freestanding ZrO₂ membrane with (010) faces and 6 cation layers, derived from the polar oIII polymorph (Pca2_1), polar axis c, with 2 × (O added as a peroxide) on each face per 27 Å² cell; r²SCAN+rVV10 (remark: not checked against measurements); σ_surf along the 5.08 Å cell vector (tension-positive convention) -1.78 N/m; surface stress f⊥ (perpendicular to the 5.08 Å cell edge, positive for tension) -0.02 N/m; unsigned shear surface stress along the cell's 5.08 Å side 1.19 N/m